First-principles data

r2SCAN on HSE06 geometries gives a pair made of C incorporated on the N sublattice and C incorporated on the N sublattice in h-BN (No. 194) (at the measured lattice, charge -1, spin 1/2, about C2v symmetry, nucleus: B with 1 N at 1.47 Å and 2 C at 1.48 Å, 1.48 Å from the atom with the most spin) a ¹¹B quadrupolar coupling constant CQ of 4.07 MHz and a spin density integrated over the atom's Voronoi cell of -0.037 electrons.